First-principles data

TiMnInC (#186)
functional: r2SCAN+rVV10
volume per atom: 14.2 Å^3/atom

LaTiNi2Ge2 (#164)
functional: PBEsol
volume per atom: 16.9 Å^3/atom

MgCd2Zn4Te7 (#160), at 4 GPa
functional: HSE06
volume per atom: 29.0 Å^3/atom

HfZr5GaSb2 (#38), -1% biaxial strain in the (001) plane
functional: r2SCAN
volume per atom: 21.6 Å^3/atom